CsCl-type CaPd (Pm-3m), compare: elements by LDA => DFT-LDA atomic volume 19.84 Å3/atom, formation energy in the local density approximation -0.667 eV/atom
Th2O2Te (I4/mmm) by r²SCAN => largest atom-resolved magnetic moment 0.03 Bohr magnetons, μ_0M_s 0.04 T, abs((N_↑ − N_↓)/(N_↑ + N_↓)) at EF 60 %
SrAg4Sb2 (R-3m) by r²SCAN => formation energy from the elements -0.36 eV/atom
Ra2LuBiO6 (Fm-3m) by a calculation of effective masses (r2SCAN on HSE06's structure, without spin-orbit coupling) => lowest hole effective mass in any crystal direction 1.30 m_0, effective hole mass mh* along the direction of largest mass 1.30 m_0, splitting between the top two valence bands at the VBM 0.18 eV, minimum energy separation to the next conduction band for states near the CBM 3.46 eV, smallest separation ΔE_min to the next band for near-edge hole states 0.00 eV
ScCuSn (P6_3mc) by r2SCAN+rVV10 => mass density 6.68 g/cm^3, E_hull (compound itself excluded from the hull) 12 meV per atom, E_coh 4.55 eV/atom, DOS at the Fermi level 0.15 per eV per atom
NbMo2Al (P4_2/mmc) by r2SCAN+rVV10, from the Fermi surface => average Drude plasma frequency 3.00 eV
TiCo3 (I4/mmm) by r²SCAN => net magnetic moment μ 0.92 μB per atom
Li4NCl (R-3m) by r2SCAN, of the electrons alone => index of refraction 1.918, double refraction 0.010
α-NaOH (Cmcm) by HSE06 => theoretical smallest direct gap 4.92 eV
LuOsB2 (Pnma) by r²SCAN => net magnetic moment μ 0.00 μB per atom
Gd2S3-type Y2O3 by r2SCAN, averaged at 300 K => ⟨mh*⟩ 2.61 m_0
Sc2In4O9 (P-3c1) by r²SCAN => mean atomic volume 12.4 Å3/atom
P3NSe3 (R3) by DD-RSH-CAM with spin-orbit coupling => theoretical DD-RSH-CAM Eg(min. direct) − Eg(fundamental) 0.24 eV
UTc2Sn (Fm-3m) by r²SCAN => theoretical band-gap energy 0.00 eV
Ti3BC2 (R-3m) by r²SCAN (remark: the magnetic order is undecided) => largest atom-resolved magnetic moment 0.21 Bohr magnetons, μ_0M_s 0.00 T, abs((N_↑ − N_↓)/(N_↑ + N_↓)) at EF 0.0 %, energetic preference for ferromagnetism over the lowest-lying alternative ordering 0.0 meV per magnetic atom
HgF2·2H2O (C2/m) by optB86b-vdW => mean atomic volume 10.2 Å3/atom